Computed values

1. perovskite MnVO3 (Pnma): derived from Berry phases for the Born charges (r2SCAN+U) largest principal Born charge of V 7.79 e